First-principles data

Q: What does SevenNet-0 (machine-learned potential) give for ZnCa$_3$Se$_4$ in Pm$\bar{3}$m, No. 221?
A: The lowest optical phonon frequency at Γ (imaginary shown as negative) is -108.6 cm⁻¹.

Task: estimate the DFT-PBE result for K2CdSiSe4 in I-4 (+0.5% uniaxial strain along [110]).
Answer: lowest optical phonon frequency at Γ (imaginary shown as negative) 35.78 cm⁻¹

Q: What does SevenNet-0 (machine-learned potential) give for TaTiCSi in R3m, No. 160?
A: The lowest optical phonon frequency at Γ (imaginary shown as negative) is 171.0 cm⁻¹.

Q: What does MACE-MPA-0 (machine-learned potential) give for In$_7$Nb in Im$\bar{3}$m, No. 229?
A: The lowest optical phonon frequency at Γ (imaginary shown as negative) is -43.88 cm⁻¹.

Q: What does SevenNet-0 (machine-learned potential) give for CdMg$_3$O$_4$ in Pm$\bar{3}$m, No. 221?
A: The lowest optical phonon frequency at Γ (imaginary shown as negative) is 122.8 cm⁻¹.

Task: estimate the LCBOP (force field) result for carbon in Fd$\bar{3}$m, No. 227 (biaxially strained by +2.4% in the (001) plane).
Answer: lowest optical phonon frequency at Γ (imaginary shown as negative) 862.9 cm⁻¹

Q: What does PET-OMat-S (machine-learned potential) give for GaInGe in P6$_3$/mmc, No. 194 (remark: doubtful: it relaxed to a cell whose proportions differ from the given one's by over 8%)?
A: The lowest optical phonon frequency at Γ (imaginary shown as negative) is -54.28 cm⁻¹.

Q: What does DFT-PBE give for Ti$_2$PbSrO$_6$ in I$\bar{4}$2m, No. 121?
A: The lowest optical phonon frequency at Γ (imaginary shown as negative) is -169.9 cm⁻¹.

Task: estimate the PET-OMat-S (machine-learned potential) result for Ba2LaSbO6 in R-3.
Answer: lowest optical phonon frequency at Γ (imaginary shown as negative) 48.36 cm⁻¹

Q: What does PBEsol+D3(BJ) give for In$_2$SeS in R3m, No. 160?
A: The lowest optical phonon frequency at Γ (imaginary shown as negative) is 43.35 cm⁻¹.

Task: estimate the PBEsol+D3(BJ) result for In$_2$CdSe$_2$Te$_2$ in C2, No. 5.
Answer: lowest optical phonon frequency at Γ (imaginary shown as negative) 46.68 cm⁻¹

Q: What does PET-OMAD-S (machine-learned potential) give for Sn2Pb3Ge5 in R3m?
A: The lowest optical phonon frequency at Γ (imaginary shown as negative) is 15.97 cm⁻¹.

Task: estimate the DFT (LDA) result for platinum monosulfide in P4$_2$/mmc, No. 131 (biaxially strained by +3% in the (100) plane).
Answer: lowest optical phonon frequency at Γ (imaginary shown as negative) 103.0 cm⁻¹

Q: What does DFT-PBEsol give for InBGaAl2As5 in R3m (on the lattice of InBGaAl2P5)?
A: The lowest optical phonon frequency at Γ (imaginary shown as negative) is 16.18 cm⁻¹.

Task: estimate the PET-OMat-S (machine-learned potential) result for Pb2GaVO6 in P4/mmm.
Answer: lowest optical phonon frequency at Γ (imaginary shown as negative) -361.6 cm⁻¹

Q: What does PET-OMat-S (machine-learned potential) give for GeBi$_2$S$_2$Te$_2$ in Imm2, No. 44?
A: The lowest optical phonon frequency at Γ (imaginary shown as negative) is -99.70 cm⁻¹.

Task: estimate the DFT-PBE result for 2H-gallium antimonide (-0.5% uniaxial deformation along [0001]).
Answer: lowest optical phonon frequency at Γ (imaginary shown as negative) 35.68 cm⁻¹

Task: estimate the SevenNet-l3i5 (machine-learned potential) result for OsK$_2$F$_5$Br in I4mm, No. 107.
Answer: lowest optical phonon frequency at Γ (imaginary shown as negative) -42.65 cm⁻¹

Task: estimate the Tersoff (force field) result for GeSi$_5$ in P3m1, No. 156 (biaxially strained by +2.25% in the (0001) plane).
Answer: lowest optical phonon frequency at Γ (imaginary shown as negative) 112.5 cm⁻¹

Task: estimate the PBE+D3(BJ) result for InGaSe2 in P-3m1 (+2.4% biaxial strain in the (0001) plane, other dimensions held).
Answer: lowest optical phonon frequency at Γ (imaginary shown as negative) 14.75 cm⁻¹

Task: estimate the DFT-PBEsol result for TiHfSrSnO$_6$ in Pmm2, No. 25.
Answer: lowest optical phonon frequency at Γ (imaginary shown as negative) -52.45 cm⁻¹

Q: What does DFT (LDA) give for TiAl in P-6m2 (-3% biaxial strain in the (0001) plane, other dimensions held)?
A: The lowest optical phonon frequency at Γ (imaginary shown as negative) is 188.8 cm⁻¹.

Task: estimate the DFT-PBEsol result for HgCs$_4$P$_2$ in R$\bar{3}$m, No. 166.
Answer: lowest optical phonon frequency at Γ (imaginary shown as negative) 32.16 cm⁻¹

Task: estimate the DFT (r2SCAN) result for nickel monosilicide in Pmmn, No. 59 (-1.5% uniaxial deformation along [100]).
Answer: lowest optical phonon frequency at Γ (imaginary shown as negative) 180.7 cm⁻¹